Simulation summary

Task: estimate the LDA result for Sn2GeSe6 (P-31m).
Answer: V/N 24.1 Å^3/atom